{"compound": "HgNa2K2P2", "space_group": "R-3m, No. 166", "method": "r²SCAN+rVV10", "distance to the next valence band [eV]": 0.00}
{"compound": "TiP2S6", "space_group": "Fdd2, No. 43", "method": "r2SCAN meta-GGA", "distance to the next valence band [eV]": 0.12}
{"compound": "DySCl", "space_group": "P21/c, No. 14", "method": "r2SCAN meta-GGA", "distance to the next valence band [eV]": 0.00}
{"compound": "InBa2Te4", "space_group": "P-1, No. 2", "method": "r²SCAN+rVV10", "distance to the next valence band [eV]": 0.00}